HSE run on BN (#216), hydrogen interstitial defect, net charge -1 e finished: H–N distance (4th to 6th nearest N atoms) = 1.86 Å, bond-stretching force constant k between H and its 4th through 6th closest N atoms = 6.1 eV/Å²